Calculated properties

According to PBEsol, sodium carbonate (Na₂CO₃) (P2₁/m) has an E_f of -1.76 eV/atom. Experimentally, Na2CO3 (α) has a formation enthalpy of -1130.7 kJ/mol (298 K).
According to PBEsol, C6H12N4O8Ge (P-1) (remark: doubtful: it includes the strain energy of another functional's geometry) has an E_f of -0.37 eV/atom.
At the HSE06 level, BaAgCuSb₂ (P4/nmm) shows an E_f of -0.60 eV/atom.
According to PBEsol, Mo₂ReS₃Se₃ (Cm) (remark: doubtful: it includes the strain energy of another functional's geometry) has an E_f of -0.62 eV/atom.
At the r2SCAN+D3(BJ) level, GaBiS (C2/m) shows an E_f of -0.45 eV/atom.
At the PBEsol level, YGeSi (Cmcm) shows an E_f of -0.66 eV/atom.
According to SevenNet-0 (machine-learned potential), Ca₂ScTaO₆ (Fm3̄m) has an E_f of -3.13 eV/atom.
At the LDA level, InGa3AsBi3 (Amm2) shows an E_f of -0.02 eV/atom.
At the PET-OMat-S (machine-learned potential) level, Sr₂PtIn₃Ga₄ (P4̄m2) shows an E_f of -0.41 eV/atom.
According to PET-MAD-S 1.6+D3(BJ) (machine-learned potential), C₅H₅FAtN (P2₁/m) has an E_f of -0.26 eV/atom.
According to optB88-vdW, SnGaCl₅ (Immm) (remark: doubtful: it includes the strain energy of another functional's geometry) has an E_f of -1.27 eV/atom.
At the r2SCAN+rVV10 level, BaZn₂ (Imma) shows an E_f of -0.20 eV/atom.
According to r2SCAN, CoAuCuSn₃ (P3̄m1) has an E_f of -0.02 eV/atom.
According to MACE-MPA-0 (machine-learned potential), Hg₂BeTe₃ (I4/mmm) has an E_f of 0.09 eV/atom.
According to LDA, MgGe₂I₆ (C2/m) (remark: doubtful: it includes the strain energy of another functional's geometry) has an E_f of -0.93 eV/atom.
According to PBEsol, SrMg2InGe (I4mm) has an E_f of -0.40 eV/atom.
At the SG4 level, La₅YSe₄ (I4/m) shows an E_f of -1.32 eV/atom.
At the r2SCAN level, FePt₂Ni (I4/mmm) shows an E_f of -0.29 eV/atom.
According to r2SCAN+D3(BJ), C₂H₈CdI₂N₄Se₂ (P2₁/c) has an E_f of -0.35 eV/atom.
According to AM05, Na2AgAuTe2 (Ama2) (remark: doubtful: it includes the strain energy of another functional's geometry) has an E_f of -0.48 eV/atom.
According to r2SCAN, CoNi₅ (P6̄2m) (remark: doubtful: it includes the strain energy of another functional's geometry) has an E_f of 0.02 eV/atom.
At the MS1 level, Li3GaTe4 (I-42m) (remark: doubtful: it includes the strain energy of another functional's geometry) shows an E_f of -0.54 eV/atom.
At the RPA@r2SCAN level, AgAlSiSe4 (I-4) shows an E_f of -0.67 eV/atom.
According to WC, LiLaS₂ (R3̄m) has an E_f of -1.87 eV/atom.